| crystal | space group | system | method | remark | result |
|---|---|---|---|---|---|
| amorphous InGaZnO4 of low density (5.53 g/cm³) | - | O atom (neighbours Ga at 1.84 Å (which has 4 O), Zn at 1.89 Å (4 O), Zn at 1.95 Å (4 O)), defect-free, quenched sample 8 | r2SCAN ΔSCF | not checked against measurements; a learned potential made the glass | core-level O 1s binding-energy shift (relative to its element's mean in the defect-free film) 0.04 eV |
| orthorhombic-phase (100) HfO2 on top of a-Al2O3 | - | O atom (bonded to 3 Hf at 2.04 to 2.15 Å; 5.8 Å into the orthorhombic HfO2 from the interface) in a stack | HSE06 ΔSCF | atoms' shifts narrowly missed their lab check; one small model of the interface | core-level O 1s binding-energy shift (relative to the mean line inside the orthorhombic HfO2) -0.15 eV |
| amorphous phase of In-Ga-Zn-O with 2:1:1 cation stoichiometry | - | O atom (neighbours Ga at 1.98 Å (which has 4 O), In at 2.12 Å (5 O), Zn at 2.15 Å (5 O), In at 2.19 Å (6 O); 3.67 Å from the defect) at interstitial H (charge -1; as H on metal; nearest metals Ga at 1.8 Å, In at 2.0 Å, Zn at 2.5 Å, In at 3.1 Å and Ga at 3.2 Å) | r2SCAN ΔSCF | not checked against measurements; a learned potential made the glass; usually not the lowest form at this charge; without the cell's charged background, about 0.2 eV higher per unit of positive charge | core-level O 1s binding-energy shift (relative to its element's mean in the defect-free film) 0.00 eV |
| Si(110), with one H on each top Si atom | - | O atom (in ClMoO2; bonded to Mo; one of 2 alike) of the adsorbed product of the step Si-H* + MoO2Cl2 → Si-MoO2Cl* + HCl, coverage 0.80 per nm² | PBEsol ΔSCF on r2SCAN+rVV10 geometries | not checked against measurements; the product may have lower forms; less sure, as electrons probably drifted into a level that the hole pulls down | core-level O 1s binding-energy shift (relative to O bonded to Mo in gaseous MoO2Cl2) -3.01 eV |
| Si(001)–SiO2 interface model 3 | - | O atom (bonded to 2 Si at 1.62 Å with an angle of 152°; 2.0 Å from the defect's centre; 0.1 Å into the amorphous SiO2 from the interface) at a Si dangling bond (backed by two Si and one O) with added F (charge 0; 0.2 Å into the Si from the interface) in a stack | r2SCAN ΔSCF on HSE06 geometries | atoms' shifts narrowly missed their lab check; one small model of the interface | core-level O 1s binding-energy shift (relative to the same atom without the defect) 0.21 eV |
| amorphous phase of In-Ga-Zn-O with 1:3:2 cation stoichiometry | - | O atom (of those within 4 Å) whose 1s level changes most at interstitial H (charge -1) | HSE06 ΔSCF on r2SCAN geometries | not checked against measurements; a learned potential made the glass; without the cell's charged background, about 0.2 eV higher per unit of positive charge; some sites aren't minima in HSE06; some sites include a lasting rearrangement of the glass; most sites probably have a lower form | core-level O 1s binding-energy shift (relative to its element's mean in the defect-free film, mean over 20 sites) -0.25 eV; core-level O 1s binding-energy shift (relative to its element's mean in the defect-free film, lowest of 20 sites) -1.14 eV; core-level O 1s binding-energy shift (relative to its element's mean in the defect-free film, highest of 20 sites) 0.33 eV; core-level O 1s binding-energy shift (relative to its element's mean in the defect-free film, mean over the 7 sites where it's bonded to 2 Ga and 1 Zn) -0.03 eV; core-level O 1s binding-energy shift (relative to its element's mean in the defect-free film, mean over the 4 sites where it's bonded to 1 In, 1 Ga and 1 Zn) -0.60 eV; core-level O 1s binding-energy shift (relative to its element's mean in the defect-free film, mean over the 3 sites where it's bonded to 1 In, 1 Ga and 2 Zn) -0.43 eV |
| a-HfO2-coated a-SiO2 | - | O atom (bonded to 1 Si at 1.65 Å and 2 Hf at 2.14 to 2.32 Å; 2.3 Å from the defect's centre; 1.2 Å into the amorphous HfO2 from the interface) at an O vacancy (charge +2; 2.7 Å into the amorphous HfO2 from the interface) in a stack | HSE06 ΔSCF | atoms' shifts narrowly missed their lab check; one small model of the interface; includes a wider rearrangement of the stack | core-level O 1s binding-energy shift (relative to the mean line inside the amorphous HfO2 without the defect) 2.08 eV |
| In-Zn-O in the amorphous phase (In:Zn at. ratio 2:1) | - | O atom (neighbours Zn at 1.97 Å (which has 4 O), In at 2.11 Å (4 O), In at 2.17 Å (6 O); 2.33 Å from the defect) at an O vacancy (charge +2; the missing O was bonded to 3 In and 1 Zn; nearest metals In at 2.1 Å, In at 2.2 Å, Zn at 2.3 Å, In at 2.7 Å and Zn at 3.2 Å) | HSE06 ΔSCF on r2SCAN geometries | not checked against measurements; a learned potential made the glass; includes a lasting rearrangement of the glass; without the cell's charged background, about 0.2 eV higher per unit of positive charge | core-level O 1s binding-energy shift (relative to its element's mean in the defect-free film) 0.14 eV |
| amorphous phase of In-Ga-Zn-O with 5:1:3 cation stoichiometry | - | O atom (of a hydroxyl; neighbours In at 2.18 Å (which has 6 O), Zn at 2.20 Å (6 O), In at 2.25 Å (6 O); H at 0.978 Å; 0.98 Å from the defect) at interstitial H (charge +1; as a hydroxyl; nearest metals In at 2.6 Å, Zn at 2.6 Å, In at 2.6 Å, In at 2.6 Å and In at 2.7 Å) | HSE06 ΔSCF on r2SCAN geometries | a learned potential made the glass; without the cell's charged background, about 0.2 eV higher per unit of positive charge | core-level O 1s binding-energy shift (relative to its element's mean in the defect-free film) 1.52 eV |
| TiN(001)/m-ZrO2(010)/TiN(001) stack with 5.5 extra O atoms per nm² | - | O atom (bonded to 1 H at 1.02 Å, 1 Ti at 2.02 Å and 1 Zr at 2.06 Å; bonded to the added H; 2.0 Å into the monoclinic ZrO2(010) from the electrode's outer plane) at H on O's site (2.0 Å into the monoclinic ZrO2(010) from the electrode's outer plane) in a stack | PBEsol ΔSCF on r2SCAN geometries | atoms' shifts narrowly missed their lab check; one small model of the interface; includes a wider rearrangement of the stack; atoms move off their sites | core-level O 1s binding-energy shift (relative to the same atom without the defect) 1.10 eV; initial-state part of the O 1s shift (relative to the same atom without the defect) 0.37 eV; final-state (screening) part of the O 1s shift (relative to the same atom without the defect) 0.73 eV |
| monoclinic HfO2 | P21/c | Mg on Hf's site next to interstitial H, charge -1, atom: O with 1 H at 0.99 Å, 2 Hf at 2.13 to 2.23 Å and 1 Mg at 2.25 Å, 1.0 Å from the defect | HSE06 ΔSCF on r2SCAN geometries | such values missed their lab check | core-level O 1s binding-energy shift (relative to the same site in the perfect crystal) 1.30 eV; core-level O 1s binding-energy shift (relative to the mean over O's sites in the perfect crystal) 1.04 eV |
| anatase TiO2(001) hydroxylated to 4.7 terminal OH groups/nm² | - | O atom (in C9H21O6Ti; bonded to 2 O) of the adsorbed product of the step O-Ti(OiPr)3* + O3 → O-Ti(OiPr)2(OCMe2-OOOH)* (earlier: Ti(OiPr)4 binds at O-H and loses OiPr as iPrOH), adsorbed at a surface density of 0.78 × 10¹⁴ per cm² | HSE06 ΔSCF on r2SCAN+rVV10 geometries | not checked against measurements; the real surface's full reconstruction is left out; the product may have lower forms; less sure, as electrons probably drifted into a level that the hole pulls down | core-level O 1s binding-energy shift (relative to O bonded to 2 O in gaseous O3) -7.54 eV |
| sinoite (Si2N2O) | - | O_N–O_N complex, charge -2, atom: O with 2 Si at 1.63 to 1.74 Å, part of the defect | r2SCAN ΔSCF | such values missed their lab check | core-level O 1s binding-energy shift (relative to the perfect crystal) -2.83 eV; initial-state part of the O 1s shift (relative to the perfect crystal) -2.43 eV; final-state (screening) part of the O 1s shift (relative to the perfect crystal) -0.40 eV |
| beta-Ga2O3 | C2/m | P on O's site, charge -1, on the O site with 3 Ga at 1.84 to 1.94 Å, atom: O with 4 Ga at 1.89 to 2.13 Å, 2.8 Å from the defect | HSE06 ΔSCF on r2SCAN geometries | such values missed their lab check | core-level O 1s binding-energy shift (relative to the same site in the perfect crystal) -0.90 eV; core-level O 1s binding-energy shift (relative to the mean over O's sites in the perfect crystal) -0.80 eV |
| a-Al2O3-coated a-InGa3Zn2O8 | - | O atom (bonded to 3 Al at 1.77 to 1.86 Å; 3.3 Å from the defect's centre; 2.4 Å into the amorphous Al2O3 from the interface) at an O vacancy with added 2 H (charge +2; 0.9 Å into the amorphous InGa3Zn2O8 from the interface) in a stack | HSE06 ΔSCF | atoms' shifts narrowly missed their lab check; one small model of the interface; includes a wider rearrangement of the stack | core-level O 1s binding-energy shift (relative to the same atom without the defect) 0.89 eV |
| hydroxylated (0001) surface of wurtzite ZnO with 5.6 bridging OH groups per nm² | - | O atom (bonded to Mo) of intact adsorbed MoO2Cl2, adsorbed at a surface density of 0.92 × 10¹⁴ per cm² | r2SCAN ΔSCF on r2SCAN+rVV10 geometries | not checked against measurements; the slab has an unscreened polarization field; partly dissociated, with a bond stretched by over 18%; a bond of the surface opens; less sure, as electrons probably drifted into a level that the hole pulls down | core-level O 1s binding-energy shift (relative to O bonded to Mo in gaseous MoO2Cl2) -4.15 eV; final-state (screening) part of the O 1s shift (relative to O bonded to Mo in gaseous MoO2Cl2) -1.49 eV |
| a-Al2O3-coated a-InGaZnO4 | - | O atom (bonded to 1 H at 0.97 Å, 1 Al at 1.94 Å, 1 Cu at 2.09 Å and 1 Ga at 2.10 Å; bonded to the added H and Cu; 0.7 Å into the amorphous InGaZnO4 from the interface) at Cu on Ga's site with added H (charge 0; spin moment 1 μB; 1.6 Å into the amorphous InGaZnO4 from the interface) in a stack | r2SCAN ΔSCF on HSE06 geometries | atoms' shifts narrowly missed their lab check; one small model of the interface; the mean of any spin-split line | core-level O 1s binding-energy shift (relative to the same atom without the defect) 1.66 eV |
| amorphous In-Ga-Zn oxide (In:Ga:Zn = 1:2:1) | - | O atom (neighbours In at 2.05 Å (which has 5 O), In at 2.09 Å (6 O), Zn at 2.10 Å (4 O), In at 2.56 Å (5 O); 2.44 Å from the defect) at interstitial H (charge -1; as H on metal; nearest metals Zn at 1.7 Å, In at 2.0 Å, In at 2.6 Å, Zn at 3.0 Å and Ga at 3.1 Å) | LAK ΔSCF on r2SCAN geometries | not checked against measurements; a learned potential made the glass; usually not the lowest form at this charge; without the cell's charged background, about 0.2 eV higher per unit of positive charge | core-level O 1s binding-energy shift (relative to its element's mean in the defect-free film) -0.88 eV |
| HfO2/SiO2/Si(110) | - | O atom (bonded to 1 Si at 1.62 Å and 1 Hf at 2.03 Å with an angle of 124°; 2.9 Å from the defect's centre; 0.8 Å into the amorphous HfO2 from the SiO2/HfO2 interface nearest the channel's upper face) at an O vacancy (charge 0; 1.6 Å into the amorphous SiO2 from the SiO2/HfO2 interface nearest the channel's upper face) in a stack | PBEsol ΔSCF on HSE06 geometries | atoms' shifts narrowly missed their lab check; one small model of the interface; includes this model's interface dipole | core-level O 1s binding-energy shift (relative to the mean line inside the amorphous SiO2 on the channel's upper face without the defect) -1.08 eV; initial-state part of the O 1s shift (relative to the mean line inside the amorphous SiO2 on the channel's upper face without the defect) -0.44 eV; final-state (screening) part of the O 1s shift (relative to the mean line inside the amorphous SiO2 on the channel's upper face without the defect) -0.64 eV |
| a-ZrO2-coated a-Al2O3 | - | O atom (bonded to 2 Al at 1.69 to 1.73 Å with an angle of 153°; 5.3 Å into the amorphous Al2O3 from the interface) in a stack | HSE06 ΔSCF | atoms' shifts narrowly missed their lab check; one small model of the interface; includes this model's interface dipole | core-level O 1s binding-energy shift (relative to the mean line inside the amorphous ZrO2) -0.17 eV |
| amorphous phase of In-Ga-Zn-O with 5:1:6 cation stoichiometry | - | O atom (neighbours Zn at 1.93 Å (which has 4 O), Zn at 1.96 Å (4 O), In at 2.09 Å (6 O)), no defects, quench #3 | HSE06 ΔSCF on r2SCAN geometries | not checked against measurements; a learned potential made the glass | core-level O 1s binding-energy shift (relative to its element's mean in the defect-free film) -0.76 eV |
| a-HfO2-coated a-InGaZn4O7 | - | O atom (bonded to 2 Zn at 2.02 to 2.12 Å, 1 Hf at 2.10 Å and 1 In at 2.34 Å; 2.7 Å from the defect's centre; 1.0 Å into the amorphous InGaZn4O7 from the interface) at an O vacancy with added F (charge +1; 0.3 Å into the amorphous InGaZn4O7 from the interface) in a stack | PBEsol ΔSCF on HSE06 geometries | atoms' shifts narrowly missed their lab check; one small model of the interface | core-level O 1s binding-energy shift (relative to the mean line inside the amorphous InGaZn4O7 without the defect) -0.53 eV; initial-state part of the O 1s shift (relative to the mean line inside the amorphous InGaZn4O7 without the defect) -0.46 eV; final-state (screening) part of the O 1s shift (relative to the mean line inside the amorphous InGaZn4O7 without the defect) -0.07 eV |
| α-cristobalite SiO2(101) surface with 4.9 single silanol groups per nm² | - | O atom (in C9H17HfN2O3; bonded to O and C; accepting an H bond from O) of the adsorbed product of the step O-Hf(C5H5)(NMe2)2* + O3 → O-Hf(C5H5)(NMe2)(NMeCH2-OOOH)* (earlier: HfCp(NMe2)3 binds at O-H and loses NMe2 as HNMe2), adsorbed at a surface density of 0.61 × 10¹⁴ per cm² | r2SCAN ΔSCF on r2SCAN+rVV10 geometries | not checked against measurements; the product may have lower forms; less sure, as electrons probably drifted into a level that the hole pulls down | core-level O 1s binding-energy shift (relative to O bonded to O in gaseous O3) -2.56 eV; final-state (screening) part of the O 1s shift (relative to O bonded to O in gaseous O3) -1.94 eV |
| clean (10-10)-oriented AlN surface | - | O atom (bonded to H and O, and to Al of the surface) of intact adsorbed H2O2, adsorbed at a surface density of 1.08 × 10¹⁴ per cm² | PBEsol ΔSCF on r2SCAN+rVV10 geometries | not checked against measurements; at best metastable, as a reacted form is lower; less sure, as electrons probably drifted into a level that the hole pulls down | core-level O 1s binding-energy shift (relative to O bonded to H and O in gaseous H2O2) -1.23 eV |